First-principles data

the Mn1 Pt2 Zr1(100) surface in #139 (film thickness 6.0 Å) was studied in LDA, where its DOS within ~0.2 eV of E$_F$ equals 1.005 states/eV per atom, its spin polarisation near the Fermi level equals -19.46 % and its highest spin moment of any atom equals 4.261 μ_B.